DFT results

Sn2NbS3Se3 (space group R3), under an applied pressure of 4 GPa by r2SCAN+rVV10 => change in volume -9.242 %